Simulation summary

| formula | case | theory | remark | segregation energy from its most stable form, off the lattice sites beside an empty Cu site, in bulk CuAl2 (negative if bound) (most stable site) [eV] |
|---|---|---|---|---|
| S substituting for Cu at the coincidence interface of Al-terminated θ-CuAl2(001) with Ti(0001) | solute coverage 1 atom per 1.08 nm², 3:15 coincidence cell, 15° rotation, Ti strained 0.1% and -3.6% | GGA-PBEsol | not checked against measurements; an idealized interface, with no sites tried inside the Ti; the partner has distorted; the interface was relaxed in a higher electronic state; the solute relaxes over 1 Å off that site | -2.48 |